Calculated properties

formula & space group & functional & remark & magnetic moment [μB per atom] \\
\hline
Pd$_{6}$Se (palladium selenide) & Pnma, #62 & r2SCAN meta-GGA & - & 0.0 \\
perovskite potassium zinc trifluoride & - & HSE06 hybrid DFT & - & 0.0 \\
Ga$_{2}$V$_{4}$O$_{9}$ (gallium vanadium oxide) & P$\bar{3}$c1, #165 & r2SCAN meta-GGA & - & 0.0 \\
Sc$_{2}$N (scandium nitride) & Fd$\bar{3}$m, #227 & r2SCAN meta-GGA & - & 0.0 \\
pararammelsbergite (nickel diarsenide) & - & r2SCAN meta-GGA & - & 0.0 \\
Cu2B2TeS3 & C2 & r2SCAN meta-GGA & - & 0.0 \\
Cu$_{4}$TiSe$_{4}$ (copper titanium selenide) & I$\bar{4}$2m, #121 & r2SCAN+rVV10 & - & 0.0 \\
Mg$_{31}$Ru$_{32}$SiP$_{32}$ & Cm, #8 & DFT (PBEsol) & - & 0.0 \\
LiNiPt$_{2}$O$_{6}$ (lithium nickel platinum oxide) & C2/m, #12 & r2SCAN meta-GGA & the magnetic order is undecided & 0.0 \\
Zr$_{4}$SnS$_{8}$ (zirconium tin sulfide) & R$\bar{3}$m, #166 & r2SCAN+rVV10 & - & 0.0 \\
HgGaSbTe & R3m & r2SCAN meta-GGA & - & 0.0 \\
Mg8Cd4Zn4SeS15 & Cm & r2SCANh & - & 0.0 \\
La$_{5}$C$_{2}$Cl$_{9}$ & P$\bar{1}$, #2 & r2SCAN meta-GGA & - & 0.0 \\
intermetallic Nb$_{8}$Re & I4/mmm, #139 & r2SCAN meta-GGA & - & 0.0 \\
LaNi$_{5}$Si$_{3}$ (lanthanum nickel silicide) & Cmcm, #63 & r2SCAN meta-GGA & - & 0.0 \\
Hf$_{5}$VSb$_{2}$ (hafnium vanadium antimonide) & I4/mcm, #140 & r2SCAN meta-GGA & - & 0.0 \\
DyBi$_{2}$O$_{4}$Br & P4/mmm, #123 & r2SCAN meta-GGA & 4f moments left out & 0.0 \\
Ta$_{5}$N$_{6}$ (tantalum nitride) & P6$_{3}$/mcm, #193 & r2SCAN meta-GGA & - & 0.0 \\
SrPd$_{4}$Si$_{4}$ (strontium palladium silicide) & I4/m, #87 & r2SCAN meta-GGA & - & 0.0 \\
Bi$_{2}$GeO$_{5}$ & Cmc2$_{1}$, #36 & r2SCAN meta-GGA & - & 0.0 \\
Y3MnNi8 & R3m & r2SCAN meta-GGA & - & 0.4 \\
intermetallic V$_{8}$Cr & I4/mmm, #139 & r2SCAN meta-GGA & - & 0.0 \\
LaAuS2 & Pbcm & r2SCAN meta-GGA & - & 0.0 \\
KNdTe$_{4}$ (potassium neodymium telluride) & P4/nbm, #125 & HSE06 hybrid DFT & 4f moments left out & 0.0 \\
Cs$_{4}$Ge$_{3}$I$_{10}$ & I4/mmm, #139 & r2SCAN+rVV10 & - & 0.0 \\
perovskite yttrium orthochromite & - & r2SCAN+rVV10 & - & 0.0 \\
Li$_{4}$GaGe (lithium gallium germanide) & Amm2, #38 & r2SCAN meta-GGA & - & 0.0 \\
ordered ZrSb$_{0.5}$P$_{0.5}$ & P6$_{3}$/mmc, #194 & r2SCAN meta-GGA & - & 0.0 \\
intermetallic ScCo$_{2}$Ga$_{3}$ & P6/mmm, #191 & DFT (PBEsol) & - & 0.0 \\
intermetallic CaNiIr & Imma, #74 & r2SCAN meta-GGA & the magnetic order is undecided & 0.1 \\
Cu$_{2}$CdO$_{4}$ (copper cadmium oxide) & I4$_{1}$/a, #88 & r2SCAN+U & - & 0.0 \\
pyrite-type SiAs2 & Pa-3 & r2SCAN meta-GGA & - & 0.0 \\